First-principles data

Formula  Case  Theory  Remark  Result
one Sc atom on a perfect, vacancy-free 1T-PtSe₂ ML sheet (freestanding)  -  RPBE on r2SCAN+rVV10 geometries  not checked against measurements; may not be converged; a trap on the path costs more to leave  activation energy for penetration of the sheet from the site where it lands 0.24 eV
amorphous indium gallium oxide with an atomic In:Ga ratio of 2:1  Ga atom (neighbours O at 1.82, 1.83, 1.86 and 1.90 Å; nearest metal Ga at 3.12 Å), melt-quench model no. 1, without defects  HSE06 ΔSCF on r2SCAN geometries  not checked against measurements; a learned potential made the glass  Ga 2p XPS binding energy shift vs. the mean over Ga atoms in the defect-free film 0.25 eV